Computed values

The reaction Sb(CH3)3(g) → Sb(CH3)2* + CH3* (dissociative adsorption) at the two atoms of one dimer (bare Ge and bare Ge) on otherwise hydrogen-covered germanium (001)-(2×1) surface (2.56 nm² cell) was studied in HSE06-D3(BJ)//r²SCAN+rVV10 with a ωB97M-V cluster correction (remark: not checked against measurements), where its adsorption energy of the reactant before it reacts (negative values mean binding) equals -1.58 eV. Within ωB97M-V//r²SCAN+rVV10 with a CCSD(T) cluster correction, the ligand transfer O* + BF3 → O-BF2* + F*, which hands F to a top Si atom (originally bonded to 4 O) on amorphous SiO₂ (1.4 free OH per nm²) (1.45 nm² cell) (remark: not checked against measurements; one patch of a glass that a learned potential made; the site is in a strained three-membered ring; the surface is metastable, as it has a lower form) is found to have a ΔE_ads before reaction (negative if bound) of -0.46 eV and a reaction energy from the separated reactants to the product of -1.89 eV. Within HSE06-D3(BJ)//r²SCAN+rVV10, the etch step (*Si)GeH2(OH) + H(g) → *Si• + GeH3(OH)(g) (H• breaking the last Ge-Si back bond, from the Ge side) on (111)-oriented silicon in which every top surface atom carries one H atom (1.15 nm² cell) (remark: not checked against measurements) is found to have a ΔE_ads prior to reaction (< 0 when bound) of -0.02 eV, an overall reaction energy (isolated reactants to isolated products) of -0.64 eV, a final-state energy relative to the separated reactants (products still adsorbed) of -0.98 eV and a desorption energy of the gas-phase product of 0.34 eV.